{"formula": "silicon dangling bond back-bonded to three oxygen atoms near the interface of SiO2 with Si0.75Ge0.25(110) coherently strained to Si", "case": "4.3 Å into the amorphous SiO2 from interface 2, total charge 0, reaction: Si-H + HCl → Si-Cl + H2", "xc": "r2SCAN + harmonic transition-state theory", "remark": "one path at one site in one model; only H's modes are counted; no tunnelling; not checked against measurements", "kinetic isotope effect on the reverse rate constant, kH/kD, at 125 °C": 1.8, "kinetic isotope effect on the reverse rate constant, kH/kD, at 400 °C": 1.9}
{"formula": "near-interface Ge dangling bond with two Si and one Ge back-bonds at SiO2 on strain-relaxed Si0.5Ge0.5(001)", "case": "0.5 Å into the Si0.5Ge0.5 from interface 2, total charge 0, reaction: Ge-H + NH3 → Ge-NH2 + H2", "xc": "r2SCAN + harmonic transition-state theory", "remark": "one path at one site in one model; an end point may not be fully relaxed; only H's modes are counted; no tunnelling; not checked against measurements", "kinetic isotope effect on the reverse rate constant, kH/kD, at 125 °C": 2.3, "kinetic isotope effect on the reverse rate constant, kH/kD, at 400 °C": 2.0}
{"formula": "dangling bond of As3≡Ga• type near the GaAs(110)/HfO2 interface", "case": "1.0 Å into the GaAs from interface 1, the upper (110) face of GaAs against HfO2, total charge +1, reaction: Ga-H → bare Ga + H in a nearby bond", "xc": "r2SCAN + harmonic transition-state theory", "remark": "one path at one site in one model; the bonds that change differ from those named; only H's modes are counted, with one too many at the saddle; no tunnelling; not checked against measurements", "kinetic isotope effect on the reverse rate constant, kH/kD, at 125 °C": 1.1, "kinetic isotope effect on the reverse rate constant, kH/kD, at 400 °C": 1.0}